{"compound": "Q³ α-cristobalite SiO2(101) surface (4.9 SiOH nm⁻²)", "system": "band of the O-H stretch of weakly hydrogen-bonded OH bonded to Si (the lower in wavenumber of 2 such; one mode per cell) at the reacting site before the step Sn-O-H* + HfCl4 → Sn-O-HfCl3* + HCl (earlier: SnCl4 binds at O-H and loses Cl as HCl, then H2O replaces the grafted group's Cl with OH, releasing HCl (three times)), 1.6 nm² cell", "method": "rev-vdW-DF2", "mean length of the stretching bonds [Å]": 0.982}